Computed values

Formula & Space group & Case & Theory & Result \\
\hline
orthorhombic Bi2Se3 & Pnma & temperature: 300, bands: hse06, carriers: electrons, doping: 19 & strained cells' levels (r2SCAN, without spin-orbit coupling) & CBM deformation potential E_def 2.3 eV \\
sulvanite-type copper tantalum telluride & - & temperature: 300, bands: hse06, carriers: electrons, doping: 19 & strained cells' levels (r2SCAN, without spin-orbit coupling) & CBM deformation potential E_def 2.1 eV \\
Rb2CaBiI & P4/nmm & temperature: 300, bands: hse06, carriers: electrons, doping: 19 & strained cells' levels (r2SCAN, without spin-orbit coupling) & CBM deformation potential E_def 1.1 eV \\
cubic trihafnium tetranitride & - & temperature: 300, bands: hse06, carriers: electrons, doping: 19 & strained cells' levels (r2SCAN, without spin-orbit coupling) & CBM deformation potential E_def 1.2 eV \\
Bi2Mg2Ba & P-3m1 & temperature: 300, bands: hse06, carriers: electrons, doping: 19 & strained cells' levels (r2SCAN, without spin-orbit coupling) & CBM deformation potential E_def 2.4 eV \\
Mg2Ba2GeN4 & Ibam & temperature: 300, bands: hse06, carriers: electrons, doping: 19 & strained cells' levels (r2SCAN, without spin-orbit coupling) & CBM deformation potential E_def 1.9 eV \\
ilmenite-type calcium metastannate & - & temperature: 300, carriers: electrons, doping: 19 & DFT (r2SCAN) & CBM deformation potential E_def 5.0 eV; ε∞ used in AMSET 3.6; zero-frequency dielectric constant ε(0) given to AMSET 10.1; effective energy of the polar optical phonons 67 meV; longitudinal modulus M passed to AMSET 222 GPa \\
AlInTeO6 & P312 & temperature: 300, carriers: electrons, doping: 19 & DFT (r2SCAN) & CBM deformation potential E_def 8.6 eV; ε∞ used in AMSET 3.8; zero-frequency dielectric constant ε(0) given to AMSET 10.4; effective energy of the polar optical phonons 60 meV; longitudinal modulus M passed to AMSET 304 GPa \\
Ga9As7S2Cl2 & Imm2 & temperature: 300, bands: hse06, carriers: electrons, doping: 19 & strained cells' levels (r2SCAN, without spin-orbit coupling) & CBM deformation potential E_def 4.4 eV \\
GaKSbH & P3m1 & temperature: 300, bands: hse06, carriers: electrons, doping: 19 & strained cells' levels (r2SCAN, without spin-orbit coupling) & CBM deformation potential E_def 6.6 eV \\
rosiaite-type calcium metaantimonate & - & temperature: 300, carriers: electrons, doping: 19 & DFT (r2SCAN) & CBM deformation potential E_def 5.9 eV; ε∞ used in AMSET 3.4; zero-frequency dielectric constant ε(0) given to AMSET 8.9; effective energy of the polar optical phonons 59 meV; longitudinal modulus M passed to AMSET 186 GPa \\
ScRbTe2 & R-3m & - & strained cells' levels (r2SCAN, without spin-orbit coupling) & CBM deformation potential E_def 1.9 eV \\
zirconium(IV) selenide (ZrSe2) & P-3m1 & - & strained cells' levels (r2SCAN, without spin-orbit coupling) & CBM deformation potential E_def 3.2 eV \\